Calculations on a single O atom inserted into amorphous W2N (averaged over cells, excluding ZPE) with r²SCAN (remark: not checked against measurements; a cell of the glass isn't fully settled; a learned potential made the glass) yield a solution energy at the most stable site (per atom, from triplet O2 gas) of -3.04 eV.

Calculations on single Ta atom on freestanding pristine monolayer 1H-MoSe2 with r2SCAN+rVV10 (remark: not checked against measurements; the top is a crossing of two electronic states; the highest hop lies on one face, not in the crossing; a lower state that displaces an atom of the sheet isn't counted) yield a barrier to pass through the sheet from its deepest site of 2.12 eV.

Calculations on ZrO2:B (12.5 cat%) in the monoclinic P21/c phase with compensating V_O on 3.12% of sites (cell and ions relaxed to zero stress, single Zr28B4O62 SQS cell) with HSE (remark: not checked against measurements) yield a theoretical band gap (counting any defect levels) of 5.4 eV.

Calculations on the band of the C-H stretch of CH2 bonded to C and N (the lower in wavenumber of 2 such; 4 modes per cell) at the reacting site after the step N-H* + Hf(NEtMe)4 → N-Hf(NEtMe)3* + HNEtMe on β-phase Si3N4 (0001) surface with areal densities of 6.0 NH2/nm² and 6.0 NH/nm² (cell covering 1.5 square nanometres) with r2SCAN+rVV10 (remark: such values missed their lab check in r2SCAN+rVV10; the product may have lower forms) yield a harmonic wavenumber of the band's lowest mode of 2861 cm-1 and a harmonic wavenumber of the band's highest mode of 2907 cm-1.

Calculations on a 3-atom W cluster on bare bixbyite In2O3(111) (lowest form found, including any reaction with the surface) with rev-vdW-DF2 (remark: the same calculation in r2SCAN+rVV10 missed its lab check; may include a change of the surface itself; it reacts with the surface, and a lower structure may well be missing) yield a binding energy per atom against isolated adatoms (positive if bound) of -0.52 eV, an energy per atom relative to the bulk metal of 1.07 eV and a binding energy per atom against free atoms (positive if bound) of 7.66 eV.

With harmonic transition-state theory on r2SCAN+rVV10//rev-vdW-DF2, we obtain for the reaction Co(CH2CHCH2)* → Co(CH2CHCH)* + H* on Si-terminated CoSi2(111) (remark: the same calculation in rev-vdW-DF2 missed its lab check on barriers) a log10 of the forward rate constant in s⁻¹ (200 °C) of 0.9, a log10 of the forward rate constant in s⁻¹ (300 °C) of 2.8, a log10 of the forward rate constant in s⁻¹ (400 °C) of 4.2 and a log10 of the backward rate constant in s⁻¹ (300 °C, per site at unit coverages) of 5.4.

Calculations on one N2 molecule in a-ZrO2 with r2SCAN on r2SCAN+rVV10 geometries (remark: not checked against measurements; a learned potential made the glass; for the intact gas, which may also react with the glass; in some cells one of the path's saddles is unconfirmed, so the barrier may be too low, or a lower path may be missing) yield a barrier to permeation (highest point of the easiest path through the glass, relative to the free gas, median over 5 cells) of 5.19 eV and a barrier to diffusion (highest point of the easiest path through the glass, relative to the lowest site, median over 5 cells) of 3.58 eV.

With PBE0-D3(BJ)//ωB97X-D3(BJ), we obtain for gaseous SiH2Br2 (name: dibromosilane) (remark: an electronic state is unsure) a vertical ionization energy of 10.50 eV.

Calculations on perovskite BaTiO3 ((110) film clamped to the lattice of SrRuO3, space group Amm2, pseudocubic axes a ≤ b) with GGA-PBEsol (remark: not checked against measurements) yield a mean polar displacement of Ti along a of 0.108 Å, a mean polar displacement of Ti along b of 0.108 Å and a mean polar displacement of Ti along c of 0.000 Å.

With transition-state theory on r2SCAN+rVV10, we obtain for the reaction AlEt3 → AlEt2* + Et* (AlEt3 = triethylaluminium) at a full inhibitor layer of (dimethylamino)trimethylsilane (bound by SiMe3(NMe2) → SiC5H14N* + ½ H2; 2.0 per nm²), less one molecule per cell, on bare W(110) slab (1.48 nm² supercell, gas pressure 10 Pa) (remark: not checked against measurements; with estimated vibrations) a Arrhenius activation energy of the reaction from the adsorbed state (250 °C) of 0.28 eV, a log10 of the prefactor of the reaction from the adsorbed state in s⁻¹ (250 °C) of 13.0, a log10 of the rate constant of the reaction from the adsorbed state in s⁻¹ (250 °C) of 10.4, a log10 of the reverse rate constant in s⁻¹ (250 °C) of 10.2 and a log10 of the forward rate per site in s⁻¹, ignoring the reverse reaction (250 °C) of 4.3.

Calculations on the product-side complex on the gas-phase abstraction pathway from TiCl3 + H to TiCl2 + HCl (in the S = 1 spin state) with ωB97M-V//ωB97X-D3(BJ) (remark: not checked against measurements) yield an enthalpy at 298 K relative to the separated reactants of -57.7 kJ/mol.

Calculations on an unsupported (011) nanosheet comprising 8 cationic layers of m-Hf0.5Zr0.5O2 (P21/c) (alternating Hf and Zr planes, 5 H2O adsorbed per 38 Å² cell on each surface) with r2SCAN+rVV10 (remark: the same calculation in HSE06 missed its lab check; some molecules are loosely bound and turn easily; sensitive to the arrangement of H; the k-mesh can miss a band edge) yield an ionisation energy (from the bulk band edge, mean of both faces) of 5.81 eV.

With HSE06 on r2SCAN geometries, we obtain for an O atom (bonded to 1 In and 3 Zn; 3.89 Å from the defect) at an O vacancy (charge 0; the missing O was bonded to 1 In and 3 Zn; nearest metals Zn at 1.4 Å, Zn at 1.8 Å, In at 2.0 Å, Zn at 2.5 Å and Zn at 3.1 Å) in a-InZnO (In:Zn = 1:3) (remark: such values missed their lab check; a learned potential made the glass; the structure isn't a minimum in HSE06) a quadrupole coupling C_Q of ¹⁷O of 2.76 MHz.

With transition-state theory on ωB97M-V//r2SCAN+rVV10, we obtain for the reaction O-H* + RuCpEt(CO)2 → O-RuEt(CO)2* + CpH (RuCpEt(CO)2 = dicarbonyl(cyclopentadienyl)(ethyl)ruthenium) at a full inhibitor layer of (dimethylamino)trimethylsilane (bound by SiMe3(NMe2) + H* → SiC3H9* + C2H7N; 2.8 per nm²), less one molecule per cell, on non-crystalline SiO2 with 4.1 surface OH groups per square nanometer (1.45 nm² supercell, gas pressure 10 Pa) (remark: not checked against measurements; one patch of a glass that a learned potential made; the slab has a lower form; with estimated vibrations) a Arrhenius activation energy of the reaction from the adsorbed state (250 °C) of 1.89 eV, a log10 of the rate constant of the reaction from the adsorbed state in s⁻¹ (250 °C) of -5.6, a log10 of the reverse rate constant in s⁻¹ (250 °C) of 7.2, a Arrhenius activation energy of desorption of the gaseous product (250 °C) of 1.07 eV, a log10 of the rate constant of desorption of the gaseous product in s⁻¹ (250 °C) of 6.3 and a log10 of the reaction probability per collision (250 °C) of -18.2.

Calculations on a loss peak (mostly the Si-H stretch of SiH2 bonded to two Si) in the infrared difference spectrum (after less before, reacting groups only, field normal to the surface, 20 cm-1 line width) of the step Cl* + H* → HCl(g) (with both atoms from the first of two neighbouring top atoms that aren't dimerised (SiH-Cl and SiH-H); each site atom also has an outer H) on otherwise H-covered Si(001)-2×1 (2.4 nm² cell) with r2SCAN+rVV10 (remark: not checked against measurements; this method's intensities are noisy on Si and Ge, and weak ones by twofold or more; the product may have lower forms) yield an infrared intensity lost (per cell, as that of one line of the same height) of 4.1 km/mol.

Calculations on 2:3:1 amorphous In-Ga-Zn oxide (In:Ga:Zn atomic ratio) with HSE (remark: a learned potential made the glass) yield a share of the highest filled state on In of 2 %, a share of the highest filled state on Ga of 2 %, a share of the highest filled state on Zn of 7 % and a share of the highest filled state on O of 89 %.

Calculations on the reaction Hf(NMe2)4 → HfC8H24N4(H)* (in which the surface's O-H bond parts, with what it took from the surface in brackets; Hf(NMe2)4 = tetrakis(dimethylamido)hafnium) at a full inhibitor layer of trimethoxy(phenyl)silane (bound by SiPh(OMe)3 + H* → SiC8H11O2* + CH4O; 2.5 per nm²), less one molecule per cell, on amorphous HfO2 with 6.7 OH per nm² (1.19 nm² cell, gas at 10 Pa) with transition-state theory on ωB97M-V//r2SCAN+rVV10 (remark: not checked against measurements; a product has no bond to the surface, and might desorb; one patch of a glass that a learned potential made; the product can fall back, so it assumes a further step that takes 1 s; the reference layer relaxed to a lower form; with estimated vibrations) yield a log10 of the net rate per site in s⁻¹, ignoring competing reactions (150 °C) of -15.5, a log10 of the net rate per site in s⁻¹, ignoring competing reactions (250 °C) of -16.5 and a log10 of the net rate per site in s⁻¹, ignoring competing reactions (350 °C) of -17.2.

With GGA-PBEsol, we obtain for a perfect crystal of bcc Mo (pulled normal to (114) at 0 K with the lateral lattice held and no shear, in its smallest cell, which allows no slip, tension positive) a normal stress (at 18% strain) of 41.2 GPa, a normal stress (at 21% strain) of 42.0 GPa, a normal stress (at 24% strain) of 42.3 GPa, a normal stress (at 27% strain) of 42.4 GPa, a normal stress (at 30% strain) of 42.4 GPa and a normal stress (at 30.75% strain) of 42.4 GPa.

With rev-vdW-DF2 + harmonic transition-state theory, we obtain for out-diffusion of carbon at the (100) face of rhodium (carbon at 1.7 atoms/nm², resurfacing from the most favorable site at most 2.15 Å deep to the most favorable surface site) a log10 of the rate constant in s⁻¹ (200 °C) of 7.5, a log10 of the rate constant in s⁻¹ (300 °C) of 8.5 and a log10 of the rate constant in s⁻¹ (400 °C) of 9.2.

Calculations on the removal of one surface atom as TiF4(g) on initially clean anatase TiO2(101) after adsorption of 7.8 HF/nm² (simulation cell with a 1.16 nm² cross-section parallel to the surface) with r2SCAN+rVV10 (remark: not checked against measurements; a rebuilt layer, which a real surface needn't reach; an upper bound) yield a removal energy (at the easiest site found, with any ligands taken from the surface) of 3.74 eV.

With r2SCAN+rVV10//rev-vdW-DF2, we obtain for the step Al(acac)_ad → Al_ad + acac_ad on the Ru(10-11) slab (acac: acetylacetonate) (remark: this method puts whole depositions too far uphill) a reaction energy (each species adsorbed separately) of 0.06 eV.

With r2SCAN on r2SCAN+rVV10 geometries, we obtain for an F atom (bonded to C) of intact adsorbed CF on clean NiAl(110) slab (θ = 1.08 nm⁻²) (remark: at best metastable, as a reacted form is lower) a Bader charge of F (ground state) of -0.65 e, a Bader charge of F (with the core hole, counting its charge) of 0.00 e and an adsorbate's gain of Bader electrons with the core hole (which overstates the charge transfer) of 0.74.

Calculations on an O atom (of a hydroxyl; neighbours Ga at 1.87 Å (which has 5 O); H at 0.969 Å; 0.97 Å from the defect) at interstitial H (charge -1; as a hydroxyl; nearest metals Ga at 2.4 Å, Zn at 2.6 Å, In at 3.0 Å, Ga at 3.1 Å and Zn at 3.3 Å) in amorphous In-Ga-Zn oxide (In:Ga:Zn = 1:3:2) with r2SCAN ΔSCF (remark: a learned potential made the glass; metals trap two of the electrons, and in HSE06 such forms are almost never as stable as charge +1; includes a lasting rearrangement of the glass; without the cell's charged background, about 0.2 eV higher per unit of positive charge) yield a core-level O 1s binding-energy shift (relative to its element's mean in the defect-free film) of 1.06 eV.

Calculations on substitutional Ti on the Hf site in freestanding 1T-HfS2 monolayer with rev-vdW-DF2 (remark: a lower bound, as the guest's own compounds aren't counted; not checked against measurements) yield a formation energy when neutral (Hf-rich, with Ti from hcp Ti) of 0.92 eV and a formation energy when neutral (S-rich, with Ti from hcp Ti) of -3.79 eV.

Calculations on wurtzite Al0.67Sc0.33N with Mg on 18.8% of the cation sites and compensating vacancies on 6.25% of the N sites (cell and ions relaxed to zero stress, single Al23Sc16Mg9N45 SQS cell) with HSE (remark: the same calculation in r2SCAN+rVV10 missed its lab check) yield an electromechanical coupling kt² of 39.7 %.

With r²SCAN, we obtain for Hf-doped wurtzite Al0.75Sc0.25N with Hf on 6.25% of cation sites and charge-compensating vacancies on 2.08% of cation sites (cell and ions relaxed to zero stress, single Al32Sc12Hf3N48 SQS cell) (remark: the same calculation in r2SCAN+rVV10 missed its lab check) an electromechanical coupling kt² of 19.6 %.

With r²SCAN, we obtain for an In atom (bonded to 5 O at 2.05 to 2.24 Å) (the lower in coupling of 2 such) in amorphous InGaZnO4 with a low mass density of 4.75 g cm⁻³ (melt-quench model no. 3, without defects) (remark: such values missed their lab check, which had only other elements; a learned potential made the glass) a quadrupole coupling C_Q of ¹¹⁵In of -212 MHz and a field-gradient asymmetry η of 0.63.

With r2SCAN+rVV10, we obtain for the band of the bend of OH bonded to two Al (the 2nd highest in wavenumber of 3 such; 2 modes per cell) at the reacting site before the step O-H* + SiMe3(NMe2) → O-SiMe3* + HNMe2 on hydroxylated α-Al2O3(0001) with a bridging OH density of 15.3 nm⁻² (cell covering 1.4 square nanometres) (remark: not checked against measurements; less sure, as it couples to atoms that were held) an infrared intensity (per cell, field normal to the surface) of 4.8 km/mol.

With DD-r2SCAN, we obtain for Rh_Ge in Ge-I (μ_tot(q = +1) = 0 μB, μ_tot(q = 0) = 1 μB) a mass-weighted displacement ΔQ between the charge states (+1/0) of 2.88 amu^½ Å and a largest displacement of an atom between the charge states (+1/0) of 0.12 Å.

Calculations on S substituting for Co at the coincidence interface of Si-terminated CoSi2(111) with two sheets of graphene (one solute atom per 1.10 nm², matched at 3:7 surface cells, rotated by 10.9°, graphene strained by 0.1% and 0.1%) with rev-vdW-DF2 (remark: the same calculation in r2SCAN missed its lab check; an idealized interface, with no sites tried inside the graphene) yield a Rice-Wang change in the work of separation per solute atom (negative if embrittling) (solute on the graphene fracture surface) of 3.78 eV.

With PBE0-D3(BJ)//ωB97X-D3(BJ), we obtain for the dissociative (e,2e) reaction of gas-phase CH2ClI leading to neutral CH2I and the Cl⁺ ion a thermochemical threshold energy at 0 K of 16.30 eV.

With PBE0-D3(BJ)/SMD//B3LYP-D4 with no outer waters and a literature proton hydration energy, we obtain for the aqueous equilibrium [Co(OH)(H2O)5]²⁺ ⇌ [Co(OH)2(H2O)4]⁺ + H⁺ (remark: the same calculation in ωB97M-V/SMD missed its lab check; the method's mean absolute error on like measurements is 4.1 log units) a pKa at 25 °C of 1.3.